Computed values

Task: estimate the r2SCAN result for RbNaTa$_{2}$O$_{6}$ (Pmm2, no. 25).
Answer: high-frequency dielectric constant ε$_{∞}$ (r2SCAN) 4.75

Task: estimate the r2SCAN result for Ca2MgWO6 (R3).
Answer: high-frequency dielectric constant ε$_{∞}$ (r2SCAN) 4.07

Q: What does r2SCAN give for Cs$_{2}$AgPSe$_{4}$ (C2, no. 5)?
A: The high-frequency dielectric constant ε$_{∞}$ (r2SCAN) is 4.38.

Q: What does r2SCAN give for wurtzite BeS (P63mc)?
A: The high-frequency dielectric constant ε$_{∞}$ (r2SCAN) is 4.96.